{"compound": "subsurface oxygen occupying an interstitial position in Cu(111)", "system": "2.0 O atoms/nm², lowest-energy site within 2.15 Å below the surface", "method": "rev-vdW-DF2", "remark": "this method missed its lab check on pure metals", "oxygen absorption energy from H2O gas with release of H2 gas (positive = endothermic) [eV]": 2.06, "E_rel with respect to O_ads [eV]": 1.39}
{"compound": "subsurface hydrogen occupying an interstitial position in Pd(111)", "system": "1.7 H atoms/nm², lowest-energy site within 2.15 Å below the surface", "method": "rev-vdW-DF2", "remark": "this method missed its lab check on pure metals", "incorporation energy of H with μ_H = ½ E(H2) (gas-phase molecule, negative if exothermic) [eV]": -0.17, "E_rel with respect to H_ads [eV]": 0.40}